Simulation summary

| compound | case | method | remark | result |
|---|---|---|---|---|
| antipolar orthorhombic (Pbca) Hf0.75Zr0.25O2 with Al on 12.5% of the cation sites and compensating vacancies on 3.12% of the O sites | stress-free, one quasi-random Hf21Zr7Al4O62 cell | r2SCAN+rVV10 | not checked against measurements | calculated band gap (counting any defect levels) 4.4 eV |
| the reaction SiH4* → SiH3* + H* on Si-terminated NiSi2(111) precovered with 13.0 Ni per nm² | 1.15 nm² cell | optB88-vdW//rev-vdW-DF2 | the same calculation in rev-vdW-DF2 missed its lab check on clean surfaces' barriers; it binds differently on the clean surface | energy of the transition state less that on the clean surface, both relative to the gas -1.87 eV |
| gallium zinc oxide (amorphous, 5 Ga per 1 Zn) | O atom (bonded to 3 Ga; 3.88 Å from the defect) at an O vacancy holding one H (charge +1; as H on metal; the missing O was bonded to 3 Ga; nearest metals Ga at 1.7 Å, Ga at 2.7 Å, Ga at 2.8 Å, Ga at 3.1 Å and Ga at 3.4 Å) | r2SCAN meta-GGA | not checked against measurements; a learned potential made the glass; without the cell's charged background, about 0.2 eV higher per unit of positive charge; with the core hole its sign may differ | initial-state O 1s binding-energy shift (relative to its element's mean in the defect-free film) -0.06 eV; initial-state O 1s binding-energy shift (relative to the same atom without the defect) -0.14 eV |
| zincblende indium phosphide | Si(In)-Hᵢ complex, charge +1, spin 1/2, about C3v symmetry, nucleus: P with 1 Si at 2.27 Å and 3 In at 2.60 to 2.64 Å, 4.43 Å from the atom with the most spin, mean of 3 alike | HSE06 hybrid DFT | this charge is never the stable one; the isotropic part lacks core polarization | isotropic ³¹P hyperfine coupling a 28.5 MHz; axial ³¹P hyperfine coupling b (A∥ = a + 2b) 10.8 MHz |